{"compound": "SrAu2O4", "space_group": "#88", "method": "DFT-r2SCAN", "modulus of rigidity [GPa]": 45, "Young's modulus (Y) [GPa]": 119}
{"compound": "AlHfTaN4", "space_group": "#14", "method": "DFT-r2SCAN", "modulus of rigidity [GPa]": 173, "Young's modulus (Y) [GPa]": 430}
{"compound": "Ca2CoSi", "space_group": "#160", "method": "DFT-r2SCAN", "modulus of rigidity [GPa]": 13, "Young's modulus (Y) [GPa]": 34}
{"compound": "In5Ga3N8", "space_group": "#81", "method": "DFT-r2SCAN", "modulus of rigidity [GPa]": 72, "Young's modulus (Y) [GPa]": 187}